First-principles data

| crystal | method | remark | result |
|---|---|---|---|
| film of amorphous Ti0.9Ga0.1O1.95 on 4H-SiC | r2SCAN with hybrid band edges | a learned potential made the glass; this method failed a lab check: barrier for electrons | electron barrier -0.329 eV |
| β-Ga1.75Al0.25O3/β-AlGaO3 heterojunction, pseudomorphic on β-Ga2O3(010) | a dielectric-dependent hybrid with spin–orbit coupling | - | electron barrier from the first layer into the second 0.825 eV; computed first layer's gap 5.24 eV; computed second layer's gap 6.12 eV |
| Cmcm ZrSi2(001) on P-3m1 SrMg2Bi2(10-11) | r2SCAN+rVV10 with HSE06 band edges | this method failed a lab check: a barrier's change between two metals on one substrate | electron barrier 0.731 eV |
| hexagonal Zr (0001)/cubic CdS (111)A contact, fit 2 | r2SCAN+rVV10 with HSE06 band edges | this method failed a lab check: a barrier's change between two metals on one substrate | electron barrier 0.373 eV; hole barrier 1.74 eV |